bare m-HfO<sub>2</sub>(001) surface, ordered monolayer of the carboxylic acid C12H24O2 (R-COOH → RCOO* + H*, R = undecyl, H* on a surface anion), 2.53 molecules per nm², 2 per cell; r2SCAN+rVV10 on rev-vdW-DF2 geometries (remark: not checked against measurements; includes a rearrangement of the surface); grafting energy per molecule from the vapour onto the ungrafted surface (favourable when negative): -3.69 eV
bare Cu(100), ordered monolayer of the phosphonic acid C12H27O3P (R-PO(OH)2 → RPO3* + H2, R = dodecyl), 3.94 molecules per nm², 1 per cell; BEEF-vdW on rev-vdW-DF2 geometries (remark: not checked against measurements); grafting energy per molecule from the vapour onto the ungrafted surface (favourable when negative): -1.68 eV; work function Φ of the uncoated substrate: 4.73 eV
pristine α-Al<sub>2</sub>O<sub>3</sub>(0001), ordered monolayer of the amine C6H7N (R-NH2 → RNH2*, R = phenyl), 5.11 molecules per nm², 2 per cell; r2SCAN+rVV10 on rev-vdW-DF2 geometries (remark: not checked against measurements); grafting energy per molecule from the vapour onto the ungrafted surface (favourable when negative): -1.56 eV
pristine (110) facet of W, ordered monolayer of the sulfonic acid C8H18O3S (R-SO3H → RSO3* + ½ H2, R = octyl), 4.72 molecules per nm², 1 per cell; BEEF-vdW on rev-vdW-DF2 geometries (remark: not checked against measurements); grafting energy per molecule from the vapour onto the ungrafted surface (favourable when negative): -2.55 eV; work function Φ of the uncoated substrate: 5.07 eV
pristine (110) facet of Mo, ordered monolayer of the phosphonic acid C4H11O3P (R-PO(OH)2 → RPO3H* + ½ H2, R = butyl), 4.09 molecules per nm², 2 per cell; optB88-vdW on rev-vdW-DF2 geometries (remark: not checked against measurements); grafting energy per molecule from the vapour onto the ungrafted surface (favourable when negative): -3.20 eV
adsorbate-free TiN(100), ordered monolayer of the alkyne C14H26 (R-C≡CH → RCC* + ½ H2, R = dodecyl), 3.74 molecules per nm², 1 per cell; rev-vdW-DF2 (remark: not checked against measurements); grafting energy per molecule from the vapour onto the ungrafted surface (favourable when negative): -1.24 eV; area-normalised energy of reaction between the uncoated substrate and the vapour (negative when exothermic): -4.6 eV/nm²; work function Φ of the uncoated substrate: 3.20 eV
bare anatase TiO2(101), ordered monolayer of the alcohol C8H18O (R-OH → RO* + H*, R = octyl, H* on a surface anion), 3.45 molecules per nm², 2 per cell; r2SCAN+rVV10 on rev-vdW-DF2 geometries (remark: not checked against measurements; protons moved, so the layer isn't quite the equation's product); grafting energy per molecule from the vapour onto the ungrafted surface (favourable when negative): -1.58 eV